DFT results

[r²SCAN+rVV10] Au(001)/HfSiO4(100) interface: interfacial spacing d = 2.02 angstrom
[r²SCAN+rVV10] Re(0001) on Si3N4(0001) (β-silicon nitride structure): interfacial spacing d = 1.88 angstrom
[r²SCAN+rVV10] Ir(111)/LiNbO3(11−20) interface: interfacial spacing d = 1.74 angstrom
[r²SCAN+rVV10] Sb(0001)/MgTiO3(10−14) interface: interfacial spacing d = 2.25 angstrom
[r²SCAN+rVV10] Al(001)/corundum-structured Al2O3(11−20) interface: interfacial spacing d = 1.67 angstrom
[r²SCAN+rVV10] RuAl(110)/N-terminated tungsten carbide-structured TaN(0001) interface: interfacial spacing d = 1.57 angstrom
[r²SCAN+rVV10] Ir(111)/Li2O(111) interface: interfacial spacing d = 2.50 angstrom
[r²SCAN+rVV10] Ti(0001)/anatase-structured TiO2(001) interface: interfacial spacing d = 1.11 angstrom
[r²SCAN+rVV10] Pt(111) on LiF(110) (rock salt structure): interfacial spacing d = 2.57 angstrom
[r²SCAN+rVV10] CuAu(101) on Cu2O(111) (cuprite structure): interfacial spacing d = 1.91 angstrom
[r²SCAN+rVV10] Ni(111)/LaAlO3(10−10) interface: interfacial spacing d = 1.29 angstrom
[r²SCAN+rVV10] Zn(0001)/LaScO3(100) interface: interfacial spacing d = 2.31 angstrom
[r²SCAN+rVV10] Ti(0001)/Pd2Si(11−21) interface: interfacial spacing d = 2.01 angstrom
[r²SCAN+rVV10] Ir(111)/tetragonal zirconia-structured HfO2(001) interface: interfacial spacing d = 2.01 angstrom
[r²SCAN+rVV10] Re(0001)/MgWO4(010) interface: interfacial spacing d = 2.17 angstrom
[r²SCAN+rVV10] Be(0001)/PtCoO2(01−12) interface: interfacial spacing d = 1.36 angstrom